PBE predicts that a 2D form of IrMoS$_{4}$ has a work function of 4.83 eV.

PBEsol gives a 2D form of NbSn$_{3}$S$_{8}$ (in-plane ε$_{xx}$ = ε$_{yy}$ = +1%) a work function of 6.02 eV.

PBE predicts that a sheet of MoReS4 (+1.6% biaxial strain in its plane) has a work function of 4.41 eV.

PBE predicts that a sheet of VSnSe4 has a work function of 5.37 eV.

PBEsol gives a 2D form of ordered W$_{0.5}$Mo$_{0.5}$Te$_{2}$ (in-plane ε$_{xx}$ = ε$_{yy}$ = -0.75%) a work function of 4.41 eV.

HSE06 predicts that a sheet of MnFeTe2 (remark: doubtful: this k-mesh is coarse for a metal) has a work function of 4.81 eV.

PBE predicts that a 2D form of niobium diselenide (NbSe$_{2}$) has a work function of 5.54 eV.

PBEsol+SOC gives a 2D form of WNbSe$_{4}$ a work function of 5.50 eV.